compound & symmetry & case & method & volume [Å³/atom] \\
\hline
V$_2$PdCuS$_4$ (vanadium palladium copper sulfide) & P$\bar{3}$m1, No. 164 & - & r2SCAN+SOC & 15.9 \\
Lu2O2HF & R3m & - & r2SCAN & 12.1 \\
Au2HgSiTe4 & I-42m & - & r2SCAN & 31.0 \\
CaAg5 & P6/mmm & - & PET-OMAD-S (machine-learned potential) & 20.1 \\
Ti$_4$NiGaC$_2$ (titanium nickel gallium carbide) & P$\bar{6}$m2, No. 187 & - & HSE12s & 12.7 \\
InGa$_2$N$_2$As & P3m1, No. 156 & - & r2SCAN & 16.3 \\
MgAgAl4 & C2/m & +1.6% biaxial strain in the (001) plane & EAM (force field) & 17.7 \\
intermetallic MgScIrNi & F$\bar{4}$3m, No. 216 & - & SOGGA & 14.9 \\
intermetallic HfPt$_8$ & I4/mmm, No. 139 & - & r2SCAN & 15.6 \\
SSe2 & P41212 & - & HSE06 & 26.9 \\
Ba$_2$AuO$_2$Cl & R$\bar{3}$m, No. 166 & - & r2SCAN & 26.0 \\
intermetallic Mo$_3$Al$_5$ & Fmm2, No. 42 & - & r2SCAN & 15.3 \\